H interstitial in an electrode/dielectric/electrode stack of amorphous HfO2 between TiN(001), 8.6 Å from the electrode's outermost atomic layer at interface 1, in the amorphous HfO2, 8.6×10¹³ cm⁻²
functional: r2SCAN
remark: one site in one model; only one void was searched; not checked against measurements
E_f(EF,electrode) relative to molecular H2: 0.54 eV